DFT results

We ran MEAM (force field) on L12 VPd3 (+3% uniaxial strain parallel to [001]) and found that its E(ε) − E(0) is 4.463 meV atom⁻¹ and its σ (uniaxial, tension positive) is 3.410 GPa.